HSE06 gives ZnBi₂ (P3̄m1, no. 164) an atomic volume of 27.6 A^3/atom. MACE-MPA-0 (machine-learned potential) gives Zr2WSi2 (P4/mbm) (+0.8% biaxial strain in the (001) plane) an atomic volume of 17.0 A^3/atom. r2SCAN predicts that La2Mo4O15 (P21/c) has an atomic volume of 14.8 A^3/atom. PBEsol gives Ba2BiAsO2Te3 (Cm) an atomic volume of 27.8 A^3/atom. PBEsol predicts that W3N (P6322) (at 6 GPa) has an atomic volume of 12.9 A^3/atom. r2SCAN gives Cu2B2SSe3 (P1) an atomic volume of 16.2 A^3/atom. SG4 predicts that VMo₃ (Fm3̄m, no. 225) (pressure: 7.5 GPa) has an atomic volume of 14.4 A^3/atom. LDA predicts that CuCo₅ (C2/m, no. 12) has an atomic volume of 10.1 A^3/atom.